First-principles data

* Si(100)-(2×1), with one Cl on each dimer atom, etch step Cl2(g) → Cl (on the site's neighbour Si) + Cl (on the site's own Si), with the surface's Si-Si (the named bond) parted (the first reaction of Cl2 near the Si-Si dimer bond of (*O)(*Si)(*SiCl)SiCl; O inserted in one of its back bonds), 1.18 nm² cell: transition-state theory on rev-vdW-DF2//r2SCAN+rVV10 (remark: r2SCAN+rVV10 missed its lab check on barriers; another bond may react more easily) log10 of the rate of passage through the TS in s⁻¹ per free site from the gas-phase reactant at 1 Torr and 25 °C -2.5, log10 of the rate of passage through the TS in s⁻¹ per free site from the gas-phase reactant at 1 Torr and 250 °C -0.3, log10 of the rate of passage through the TS in s⁻¹ per free site from the gas-phase reactant at 1 Torr and 600 °C 0.9, log₁₀ of the surface reaction rate constant k (s⁻¹) from the adsorbed state at 25 °C 4.2, log₁₀ of the surface reaction rate constant k (s⁻¹) from the adsorbed state at 250 °C 7.4
* α-quartz SiO2(0001) slab at a geminal hydroxyl coverage of 9.7 OH/nm², etch step (*O)2SiF2 + MeOH(g) → (*O)SiF2(OCH3) + *OH (MeOH breaking the Si-O back bond), in-plane cell area of 1.44 nm²: transition-state theory on rev-vdW-DF2//r2SCAN+rVV10 (remark: r2SCAN+rVV10 missed its lab check on barriers; a higher saddle may lie on the way) log10 of the rate of passage through the TS in s⁻¹ per free site from the gas-phase reactant at 1 Torr and 250 °C -3.4, log10 of the rate of passage through the TS in s⁻¹ per free site from the gas-phase reactant at 1 Torr and 600 °C -1.6, log₁₀ of the surface reaction rate constant k (s⁻¹) from the adsorbed state at 25 °C -7.7, log₁₀ of the surface reaction rate constant k (s⁻¹) from the adsorbed state at 250 °C 0.5, log₁₀ of the surface reaction rate constant k (s⁻¹) from the adsorbed state at 600 °C 4.8